Computed values

* YNbCo₂Sb₂ (P-4m2), temperature: 300: DFT (r2SCAN) lattice thermal conductivity in its best direction at 300 K by the Boltzmann equation in r2SCAN 11.70 W/(m K), mean lattice thermal conductivity with one isotope of each element at 300 K by the Boltzmann equation in r2SCAN 11.32 W/(m K), share of the heat-carrying phonons' scattering that is by four-phonon collisions at 300 K by the Boltzmann equation in r2SCAN 5.5 %, free path beyond which half of the heat is carried at 300 K by the Boltzmann equation in r2SCAN 23.4 nm, lattice thermal conductivity along a at 300 K by the Boltzmann equation in r2SCAN 11.70 W/(m K), lattice thermal conductivity along b at 300 K by the Boltzmann equation in r2SCAN 11.70 W/(m K)
* Cd₅GeAs₂S₄ (P-4m2): DFT (r2SCAN) magnetic moment 0.0 μB/atom